{"formula": "gas-phase silylation reaction MoO2F2 + Si2Cl6 → MoO2(SiCl3)F + SiCl3F", "xc": "ωB97X-D3(BJ)", "reacting Mo-F bond length in reactant 1 [Å]": 1.84, "Mayer bond order of the reacting Mo-F bond in the first reactant": 0.82, "Hirshfeld stockholder charge of the first reactant's molybdenum atom [e]": 1.10, "bond length r(Si–Si) for the reacting bond of reactant 2 [Å]": 2.31, "Mayer bond order of the reactive silicon–silicon bond in reactant 2": 0.90, "Hirshfeld charge q(Si) at the reaction centre of the second reactant [e]": 0.24}